Computed values

Q: What does r2SCAN give for a P–Se defect pair (P_In–Se_P) in indium phosphide (lowest-energy configuration for each charge state)?
A: The charge-state +1 relaxation volume, Fermi level pinned to the valence band edge is 0.1 Å3, the relaxation volume for q = +1, E_F at the CBM is 13.8 Å3, the strain derivative of the defect formation energy, dE_f/dε, for biaxial tension in the (001) plane, q = +1, E_F at the VBM is 0 meV/%, the rate of change of the formation energy with uniaxial-stress tensile strain along [110], q = +1, Fermi energy at the valence band edge, lowest value over orientations is -57 meV/% and the max. dE_f/dε over orientations (uniaxial stress ∥ [110], tensile ε > 0, q = +1, E_F = E_VBM) is 56 meV/%.

Q: What does r2SCAN give for a Zn atom (bonded to 4 O; 3.54 Å from the defect) at an O vacancy holding one H (charge +1; as H on metal; the missing O was bonded to 2 In and 2 Zn; nearest metals Zn at 1.9 Å, Zn at 2.0 Å, In at 2.2 Å, In at 2.4 Å and Ga at 3.3 Å) in amorphous In-Ga-Zn-O (In:Ga:Zn = 5:1:3) (remark: such values missed their lab check; a learned potential made the glass)?
A: The ⁶⁷Zn quadrupole coupling constant (C_Q) is 17.5 MHz and the EFG asymmetry parameter η is 0.57.

Q: What does RPBE//r²SCAN+rVV10 give for the reaction Y(CH3)* + F* + Al(CH3)3(g) → Y(CH3)2* + AlF(CH3)2(g) at the added Y atom (originally bonded to 6 F) on YF3(010) with a single YF3 unit added (1.66 nm² supercell) (remark: not checked against measurements)?
A: The ligand uptake energy (negative = exothermic) is 1.12 eV.

Task: estimate the r2SCAN result for an O atom (bonded to 2 Ga and 1 Zn at 1.86 to 1.95 Å) in amorphous In-Ga-Zn-O (In:Ga:Zn = 2:3:1) (undefected host, quenched structure no. 7) (remark: such values missed their lab check; a learned potential made the glass).
Answer: ¹⁷O C_Q 5.07 MHz and EFG asymmetry parameter η 0.28

Task: estimate the r2SCAN result for Mn on the Mg site (Mn_Mg) in MgZn7Se8 (space group F-43m) (ordered alloy).
Answer: N_unpaired (q = 0) 5 and local magnetic moment on the Mn atom in charge state 0, within its PAW sphere 4.37 Bohr magnetons

Q: What does HSE06 give for a F–vacancy defect pair (F_O–V_O) in alpha-quartz germanium dioxide (space group P3121) (charge 0, spin 1/2, about C1 symmetry, nucleus: O with 2 Ge at 1.76 to 1.77 Å, 4.38 Å from the atom with the most spin) (remark: this charge is never the stable one)?
A: The isotropic ¹⁷O hyperfine constant A_iso is -70.2 MHz, the ¹⁷O anisotropic HFCC A_aniso (A∥ = A_iso + 2A_aniso) is -4.48 MHz, the eQV_zz/h at the ¹⁷O nucleus is -7.05 MHz, the EFG asymmetry parameter η is 0.78, the Voronoi spin population of the atom is 0.047 electrons and the site-projected net spin of s character (PAW sphere) is 0.008 electrons.

Task: estimate the r2SCAN result for Be at a substitutional site (Be_Zr) in zirconium (space group P63/mmc).
Answer: local magnetic moment on Be 0 Bohr magnetons, defect relaxation volume -14.4 Å3 and nearest Be–Zr separation 3.07 angstrom

Task: estimate the HSE06 result for Sc3OsC4 (space group Immm) (remark: not checked against measurements; the lattice has imaginary phonons at 295 K in one or more functionals).
Answer: S_F, summed over both spins 15.8 Å⁻², mean Fermi velocity v_F 5.43 ×10⁵ m/s and electronic density of states at the Fermi energy, N(E_F) 0.217 states/(eV atom)

Q: What does RPBE give for C solute diffusion in the bcc Ta lattice (remark: the same calculation in r2SCAN missed its lab check)?
A: The Q = E_f + E_m (E_f = 0 if no defect must form) is 1.52 eV.

Q: What does LAK on r²SCAN geometries give for an O atom (bonded to 1 In and 2 Ga; 3.18 Å from the defect) at an O vacancy (charge +2; the missing O was bonded to 2 In and 2 Ga; nearest metals Ga at 1.7 Å, Ga at 2.2 Å, In at 2.5 Å, In at 2.9 Å and Ga at 3.1 Å) in amorphous In-Ga-O with In:Ga = 1:5 (remark: such values missed their lab check; a learned potential made the glass; includes a lasting rearrangement of the glass)?
A: The ¹⁷O C_Q is 5.94 MHz.

Q: What does r2SCAN give for layered hexagonal ZnO alloyed with Ca (25% of the cation sublattice), flat layers imposed (pinned to the wurtzite polymorph's (0001) surface mesh, biaxial in-plane strain of -3%, cation disorder from a single Zn36Ca12O48 SQS) (remark: not checked against measurements)?
A: The a lattice parameter is 3.277 angstrom and the c is 5.601 angstrom.

Q: What does HSE06 give for interstitial H in amorphous InGaZnO4 (cooled at 270 K/ps) (mean over samples, Fermi level at the conduction band minimum, against ½H2) (remark: a learned potential made the glass; the activation energy is too high, to judge by measurements)?
A: The formation plus migration energy for long-range diffusion, from the lowest-energy site, charge state +1 is 0.22 eV.

Task: estimate the HSE06 result for a C–Mg defect pair (C_Si–Mg_Si) in 4H-silicon carbide (4H polytype, charge 0, spin 1, on the hexagonal site of Si and the quasi-cubic site of Si, about C1 symmetry, nucleus: Si with 4 C at 1.82 to 1.89 Å, 1.86 Å from the atom with the most spin) (remark: the ground state is unsure).
Answer: Voronoi spin population of the atom 0.009 electrons, site-projected net spin of s character (PAW sphere) -0.005 electrons, net p-electron spin within the atom's projector augmented-wave sphere -0.011 electrons and integrated d spin density inside the atomic PAW sphere 0.015 electrons

Task: estimate the r²SCAN on r²SCAN+rVV10 geometries result for a surface Ge atom (bonded to 3 Ge, and to N of the adsorbate; 0.5 Å below the adsorbate-free surface's top heavy atom; one of 2 alike) beside the adsorbed product of the step Zr(NMe2)4 → Zr(NMe2)3* + NMe2* on clean Ge(100)-p(2×2) with buckled dimers (adsorption density 0.78 nm⁻²) (remark: the product may have lower forms).
Answer: ground-state q_Bader(Ge) 0.52 e, Bader charge on Ge in the core-hole state, including the charge of the hole 0.27 e and peak-to-peak variation of the initial-state germanium 3d5/2 shift among like atoms 0.28 eV

Task: estimate the r2SCAN result for Cd on Nb's site in Nb2N (space group P-31m) (rich limits set by the pure elements or spontaneous vacancies, ignoring other compounds) (remark: not checked against measurements).
Answer: Cd impurity formation energy in the Nb-rich limit, referenced to bulk Cd 3.08 eV and Cd impurity formation energy in the N-rich limit, referenced to bulk Cd 1.50 eV

Q: What does HSE06 on r²SCAN geometries give for an In atom (neighbours O at 2.03, 2.12 and 2.19 Å; H at 1.78 Å; nearest metal Zn at 3.30 Å; 1.78 Å from the defect) at an O vacancy holding one H (charge +1; as H on metal; the missing O was bonded to 4 In; nearest metals In at 2.0 Å, In at 2.4 Å, In at 2.5 Å, In at 2.7 Å and Zn at 3.1 Å) in amorphous In-Zn-O with In:Zn = 5:1 (remark: such values missed their lab check, which had only other elements; a learned potential made the glass)?
A: The ¹¹⁵In nuclear quadrupole coupling constant (C_Q) is -384 MHz and the EFG asymmetry parameter η is 0.33.